Simulation summary

According to PBEsol, FePt5 [C2/m] (remark: doubtful: the run may have ended in a false, metastable or unconverged electronic or spin state) has an energy of formation of 0.05 eV/atom.
According to HSE06, Ga2 Gd9 Zn1 [Cmmm] has an energy of formation of -0.25 eV/atom.
At the HSE06 level, Gd2 In1 Li2 [P4/mbm] shows an energy of formation of -0.19 eV/atom.
At the LDA level, Co1 Mn1 Ni6 [Pmm2] (remark: doubtful: it includes the strain energy of another functional's geometry) shows an energy of formation of 0.01 eV/atom.
At the optB88-vdW level, Na2SnSeTe [P21/m] (remark: doubtful: it includes the strain energy of another functional's geometry) shows an energy of formation of -0.77 eV/atom.
According to PBEsol, Ba5 Bi2 O1 Te1 [P4/mmm] has an energy of formation of -1.55 eV/atom.
According to MACE-MPA-0 (machine-learned potential), Mg6 S5 Se1 [C2/m] has an energy of formation of -1.39 eV/atom.
At the HSE06 level, Sb1 Se1 Sn2 Te2 [Pm] (remark: doubtful: it includes the strain energy of another functional's geometry) shows an energy of formation of -0.16 eV/atom.
According to vdW-DF3-opt2, ZnZr4In5 [P4/mmm] has an energy of formation of -0.22 eV/atom.
At the r2SCAN level, Ag1 Ba2 Co1 N1 [P4/mmm] (remark: doubtful) shows an energy of formation of -0.38 eV/atom.
According to r2SCAN, Nb1 Ni2 Rh1 [P4/mmm] has an energy of formation of -0.37 eV/atom.
At the MACE-MPA-0 (machine-learned potential) level, Pb6 S1 Te5 [C2/m] shows an energy of formation of -0.44 eV/atom.
According to vdW-DF2, Cu3 Mo4 [Fmmm] (remark: doubtful: it includes the strain energy of another functional's geometry) has an energy of formation of 0.32 eV/atom.
At the RPA@r2SCAN level, Ga1 Se1 [I4/mmm] shows an energy of formation of -0.46 eV/atom. When Ga1 Se1 (phase not stated) is measured, the formation enthalpy is -158.99 kJ/mol (298 K).
At the MS-B86bl level, V1 W1 [R-3m] shows an energy of formation of 0.27 eV/atom.
At the PBEsol level, Co1 Ge4 Pd1 Pt2 [Pm] shows an energy of formation of -0.47 eV/atom.
At the PET-OMat-S (machine-learned potential) level, Hf2C3 [Cmcm] shows an energy of formation of -0.09 eV/atom.
According to PBEsol, W2RuCo2Si4 [P3m1] has an energy of formation of -0.29 eV/atom.
At the MS-PBEl level, Hf3 S5 Sn1 Te3 [P3m1] (remark: doubtful: it includes the strain energy of another functional's geometry) shows an energy of formation of -0.99 eV/atom.
According to optPBE-vdW, Al2 Ge4 La2 Sr1 [P-1] (ordered P-1 structure) (remark: doubtful: it includes the strain energy of another functional's geometry) has an energy of formation of -0.61 eV/atom.
At the HSE06 level, Co2 Mo3 Rh2 Ta1 [Fmm2] shows an energy of formation of 0.04 eV/atom.
At the r2SCAN+D3(BJ) level, S1 Se1 Sn1 [Pm] shows an energy of formation of -0.50 eV/atom.
At the mBEEF level, Cr1 O4 S1 [C2/c] shows an energy of formation of -1.77 eV/atom.
According to LDA, Ba1 Ca1 H1 N1 [P63mc] (remark: doubtful: it includes the strain energy of another functional's geometry) has an energy of formation of -0.90 eV/atom.
At the PBEsol+D3 level, Al2 N1 P1 [R3m] shows an energy of formation of -0.78 eV/atom.
According to r2SCAN+SOC, Ga2 Ge3 S3 Te3 [R3m] (remark: doubtful: it includes the strain energy of another functional's geometry) has an energy of formation of -0.19 eV/atom.
At the PBEsol level, Se1 Sn1 [Pm-3m] shows an energy of formation of -0.24 eV/atom. Experimentally, Se1 Sn1 (Pnma) has a formation enthalpy of -21.5 kcal/mol (298 K).
According to rMS-RPBEl, As1 F1 O1 [P21] (remark: doubtful: it includes the strain energy of another functional's geometry) has an energy of formation of -1.47 eV/atom.
At the WC level, Al4 N3 P1 [R3m] shows an energy of formation of -1.02 eV/atom.
At the LDA level, Al2 Ge1 N1 O1 Sc1 [R-3m] (remark: doubtful: it includes the strain energy of another functional's geometry) shows an energy of formation of -1.63 eV/atom.
According to PET-MAD-S 1.6 (machine-learned potential), Ag1 F6 Na2 Tl1 [R3] has an energy of formation of -2.27 eV/atom.
According to PBEsol, Fe1 Hf3 [Pm-3n] (remark: not the ground state) has an energy of formation of 0.13 eV/atom.